First-principles data

Ba2Mg4Se5S (C2) / rMS-RPBEl / conduction-band effective mass 0.45 m0
MgP2 (Pna2_1) / HLE17 / conduction-band effective mass 0.61 m0
HgMg3Te8Zn4 (P3m1) / DFT (PBEsol) / conduction-band effective mass 0.08 m0
La2TiO5 (Cmcm) / DFT (PBEsol) (remark: doubtful) / conduction-band effective mass 3.08 m0